DFT results

With HSE06 hybrid DFT, we obtain for the Te–vacancy pair (VSi–TeSi) in Si-I (charge 0, spin 1, about C3v symmetry, nucleus: Si with 4 Si at 2.36 Å, 3.95 Å from the atom with the most spin, mean of 3 alike) (remark: the ground state is unsure) an atomic spin population (Voronoi partitioning) of 0.022 electrons, a spin-up minus spin-down s occupation in the atom's PAW sphere of 0.002 electrons, a net p-electron spin within the atom's projector augmented-wave sphere of 0.009 electrons and an integrated d spin density inside the atomic PAW sphere of 0.001 electrons.
With DD-PBE0 on HSE06 geometries, we obtain for a Li interstitial adjacent to an Al-on-Hf substitution (Li_i–Al_Hf) in baddeleyite-type HfO2 (charge +1, spin 1/2, about C1 symmetry, nucleus: Hf with 7 O at 2.06 to 2.21 Å, 3.19 Å from the atom with the most spin) an atomic spin population (Voronoi partitioning) of -0.005 electrons.
With DD-PBE0 on HSE06 geometries, we obtain for a Nb-on-Sn substitution adjacent to an In-on-Sn substitution (NbSn–InSn) in cassiterite (SnO2) (charge +1, spin 1/2, about Cs symmetry, nucleus: Sn with 6 O at 1.99 to 2.16 Å, 2.16 Å from the atom with the most spin) an atomic spin population (Voronoi partitioning) of -0.006 electrons.
Calculations on a vanadium-on-Si substitution adjacent to a F-on-C substitution in 4H-SiC (4H polytype, charge +1, spin 3/2, on the hexagonal site of C and the quasi-cubic site of Si, about C1 symmetry, nucleus: Si with 3 C at 1.85 to 1.87 Å, 3.16 Å from the atom with the most spin) with HSE06 hybrid DFT (remark: this charge is never the stable one; a state with opposed spins is lower; the ground state is unsure) yield an atomic spin population (Voronoi partitioning) of 0.425 electrons, a spin-up minus spin-down s occupation in the atom's PAW sphere of 0.031 electrons, a net p-electron spin within the atom's projector augmented-wave sphere of 0.169 electrons and an integrated d spin density inside the atomic PAW sphere of 0.006 electrons.
With DD-PBE0 on HSE06 geometries, we obtain for a H interstitial adjacent to a Ta-on-Hf substitution (H_i–Ta_Hf) in ordered Hf0.5Zr0.5O2 in Pc (polar orthorhombic phase, Hf and Zr in alternate (001) planes, charge +1, spin 1/2, about C1 symmetry, nucleus: Zr with 7 O at 2.04 to 2.25 Å, 3.46 Å from the atom with the most spin) (remark: this charge is never the stable one) an atomic spin population (Voronoi partitioning) of 0.009 electrons.
Calculations on a Zr-on-Y substitution adjacent to a F-on-O substitution (ZrY–FO) in bixbyite Y2O3 (charge -1, spin 1/2, on the Y site with 6 O at a mean 2.28 Å, about C1 symmetry, nucleus: Y with 6 O at 2.23 to 2.36 Å, 3.76 Å from the atom with the most spin) with PBEsol on HSE06 geometries yield an atomic spin population (Voronoi partitioning) of 0.111 electrons.
Calculations on the Sb–vacancy pair (VGe–SbGe) in diamond-cubic Ge in Fd-3m (at the measured lattice, charge -2, spin 1/2, about Cs symmetry, nucleus: Ge with 4 Ge at 2.45 to 2.49 Å, 4.3 Å from the atom with the most spin, mean of 2 alike) with r²SCAN on HSE06 geometries (remark: probably depends on the cell's size) yield an atomic spin population (Voronoi partitioning) of 0.033 electrons.
Calculations on La on Hf's site next to Y on Hf's site in HfSiO4 in I41/amd (charge 0, spin 1, about C1 symmetry, nucleus: La with 8 O at 2.29 to 2.48 Å, part of the defect, 4.84 Å from the atom with the most spin) with PBEsol on HSE06 geometries (remark: the defect's images may have set the spin's place) yield an atomic spin population (Voronoi partitioning) of 0.025 electrons.
Calculations on a Sn-on-Si substitution adjacent to a P-on-Si substitution (SnSi–PSi) in α-quartz SiO2 (charge 0, spin 1/2, about C1 symmetry, nucleus: Sn with 4 O at 1.96 to 2.17 Å, part of the defect and with the most spin) with DD-PBE0 on HSE06 geometries yield an atomic spin population (Voronoi partitioning) of 0.495 electrons.
With HSE06 hybrid DFT, we obtain for N on O's site next to Ta on Zr's site in monoclinic ZrO2 in P21/c (charge +1, spin 1/2, on the O site with 3 Zr at a mean 2.09 Å, about C1 symmetry, nucleus: Ta with 6 O at 1.93 to 2.20 Å and 1 N at 2.03 Å, part of the defect, 2.03 Å from the atom with the most spin) (remark: this charge is never the stable one) an atomic spin population (Voronoi partitioning) of -0.015 electrons, a spin-up minus spin-down s occupation in the atom's PAW sphere of -0.019 electrons, an integrated d spin density inside the atomic PAW sphere of -0.019 electrons and a N_f↑ − N_f↓ in the atom's PAW sphere of 0.004 electrons.
Calculations on a Zn-on-Al substitution adjacent to a F-on-O substitution (ZnAl–FO) in α-Al2O3 in R-3c (charge -1, spin 1/2, about C1 symmetry, nucleus: Al with 5 O at 1.83 to 2.00 Å, 3.27 Å from the atom with the most spin) with DD-PBE0 on HSE06 geometries (remark: this charge is never the stable one) yield an atomic spin population (Voronoi partitioning) of 0.185 electrons.